β-tantalum oxide nitride | r2SCAN | density ρ: 10.95 g/cc | energy above the lowest-energy combination of other phases: -53 meV atom⁻¹ | E_coh: 7.37 eV atom⁻¹
Zr2Mo3Re [R-3m] | PBE | density ρ: 10.00 g/cc | E_coh: 6.73 eV atom⁻¹ | DOS at the Fermi level: 0.58 per eV per atom
RaCaSbH [P4/nmm, #129] | r2SCAN+rVV10 | density ρ: 5.65 g/cc | energy above the lowest-energy combination of other phases: 19 meV atom⁻¹ | E_coh: 3.25 eV atom⁻¹
Ti3Ge2N4 [P6_3/mmc, #194] | r2SCAN | density ρ: 5.65 g/cc | E_coh: 5.55 eV atom⁻¹ | DOS at the Fermi level: 0.39 per eV per atom
K4OBr2 [I4/mmm] | rev-vdW-DF2 | density ρ: 2.56 g/cc | energy above the lowest-energy combination of other phases: 1 meV atom⁻¹
ZnSnP14 [Pnma] | r2SCAN | density ρ: 3.02 g/cc | E_coh: 3.35 eV atom⁻¹
Ta3BSe [Cmcm, #63] | r2SCAN+rVV10 | density ρ: 13.24 g/cc | energy above the lowest-energy combination of other phases: 50 meV atom⁻¹ | E_coh: 7.44 eV atom⁻¹ | DOS at the Fermi level: 0.39 per eV per atom
BaCdZnO3 [Pmmn, #59] | r2SCAN | density ρ: 6.86 g/cc | E_coh: 4.08 eV atom⁻¹
cubic zirconium(IV) oxide [Fm-3m, #225] | r2SCAN+rVV10 | density ρ: 6.25 g/cc | energy above the lowest-energy combination of other phases: 46 meV atom⁻¹ | E_coh: 7.65 eV atom⁻¹ [measured: density = 6.09 g/cm³ (cubic fluorite); ZrO2 (P21/c): cohesive energy = 7.59 eV per atom (atomization enthalpy at 298 K, from measured heats, thermochemical cycle)]
CaCo2Si2 [I4/mmm, #139] | r2SCAN | density ρ: 4.81 g/cc | energy above the lowest-energy combination of other phases: -48 meV atom⁻¹ | E_coh: 4.72 eV atom⁻¹ | DOS at the Fermi level: 0.32 per eV per atom
Ba4Pd11Cd2H2 [C2/m, #12] | PBEsol | density ρ: 8.91 g/cc | DOS at the Fermi level: 0.24 per eV per atom
ThRh2B2C [I4/mmm, #139] | r2SCAN | density ρ: 10.26 g/cc | energy above the lowest-energy combination of other phases: -35 meV atom⁻¹ | E_coh: 6.88 eV atom⁻¹ | DOS at the Fermi level: 0.18 per eV per atom